crystal	symmetry	case	method	remark	photon energy of vertical emission on electron capture at charge 0, if radiative [eV]	vertical photoionization energy for electron emission from charge state -1 [eV]	Eem^vert (h⁺ capture, initial q = -1) [eV]	Franck-Condon photoionization energy for hole release from charge 0 [eV]
θ-Al2O3	C2/m	H_i center, total spin moment of 1 μB in the 0 charge state and 0 μB in the -1 charge state	HISS	one charge is never the lowest (negative U); such values missed their lab check	0.96	6.30	1.53	6.87